When Al7Ga2P3As6 [Cm, No. 8] (-3% axial strain in the [100] direction) is calculated with PBEsol, the directionally averaged hole effective mass (harmonic mean) is 0.239 m_0, the E(ε) − E(0) is 7.092 meV atom⁻¹ and the uniaxial stress (+ tensile, − compressive) is -3.357 GPa.
We ran r2SCAN on tungsten cobalt germanide (WCoGe) [P-62m, No. 189] (FM state) (remark: doubtful: it includes the strain energy of another functional's geometry) and found that its ΔE_f is 0.13 eV/atom.
We ran WC on lithium tantalum niobium oxide (Li2TaNbO6) [C2, No. 5] (+1.5% axial strain along [010] at fixed cross-section) (remark: doubtful) and found that its directionally averaged hole effective mass (harmonic mean) is 1.462 m_0.
When Cd2SeTe [P-6m2, No. 187] (under 6 GPa pressure) is calculated with PBE, the volumetric change is -8.782 %.
We ran bond-order (force field) on Cd3Se2Te [P3m1, No. 156] (+1.5% axial strain in the [0001] direction) and found that its volume is 29.7 Å³ per atom.
We ran LAK on Ga3B2N5 [I-4m2, No. 119] and found that its directionally averaged hole effective mass (harmonic mean) is 0.531 m_0.
We ran PBEsol on AuIn2 [P-3m1] and found that its average DOS within approximately ±0.2 eV of the Fermi level is 0.356 states/eV per atom and its average v_F is 11.22 10⁵ m/s.
When Ru2CO [P-6m2, No. 187] is calculated with PBEsol, the calculated band gap is 0.00 eV.
When an atomically thin sheet of BP is calculated with r2SCAN, the calculated band gap is 1.08 eV.
We ran PBE+D3(BJ) on 3C-SiC [F-43m, No. 216] (remark: doubtful: it includes the strain energy of another functional's geometry) and found that its ΔE_f is -0.32 eV/atom. In experiments on it, the formation enthalpy is -65.3 kJ/mol, or -0.338 eV/atom (cubic, beta, 298.15 K).
When rutile (TiO2) ((001) in-plane biaxial strain of +1%, no out-of-plane cell relaxation) is calculated with MACE-MPA-0 (machine-learned potential) (remark: without LO-TO splitting), the highest-frequency Γ mode without LO–TO splitting is 737 cm-1. When unstrained TiO2 (rutile, P42/mnm) is measured, the highest zone-centre phonon is 826 cm⁻¹ (B2g, highest Raman-active mode).
We ran PBEsol on Al2NP [R-3m, No. 166] and found that its a is 3.142 Å, its unit-cell parameter c is 16.59 Å, its mass density is 3.474 g/cm3, its mean nearest-neighbour (NN) spacing is 2.220 Å, its shortest N–neighbor distance in the first coordination shell is 2.151 Å and its maximum distance from N to its first-shell neighbors is 2.151 Å.